[an independent-particle absorption spectrum (r2SCAN, shifted to HSE06's gap)] CaMgGe [P4/nmm], gap: HSE06, wavelength: 1064, thickness: 500 (remark: on HSE06's gap): absorption coefficient at 1064 nm = 3.56 per μm, limiting solar efficiency of a film 500 nm thick = 13.2 %, refractive index at 1064 nm = 4.07, birefringence at 1064 nm = 0.177